Computed values

potassium tetrathiomolybdate in Pnma
functional: r2SCAN+rVV10
ΔE_hull: 0.0 meV/atom
cohesive energy (E_coh): 3.99 eV/atom
density ρ: 2.63 g cm⁻³